compound  symmetry  system  theory  result
Ca2ZrTiN4  P4mm, no. 99  -  DFT (r2SCAN)  harmonic mean of the directional hole effective masses 0.568 m0
Sr2TiPbO6  R3  on the lattice of Sr2ZrPbO6  DFT-PBEsol  conduction-band effective mass 0.54 m0
Al5NPAs3  Imm2, no. 44  -  MACE-MPA-0 (machine-learned potential)  ΔE_f -0.52 eV per atom
ScTaO4  Cmmm, no. 65  -  GW (G0W0 from LDA)  calculated band-gap energy 4.29 eV